Simulation summary

We ran DD-PBE0 on HSE06 geometries on a nearest-neighbor O_i–O_i pair in corundum (Al2O3) (charge +2, spin 1, about C1 symmetry) and found that its net spin on all the Al atoms is -0.02 electrons and its net spin on all the O atoms is 2.02 electrons.

When the Vac_Al defect in AlN (charge -2, spin 1/2, about Cs symmetry) is calculated with PBEsol on HSE06 geometries, the net spin on all the Al atoms is 0.02 electrons and the net spin on all the N atoms is 0.98 electrons.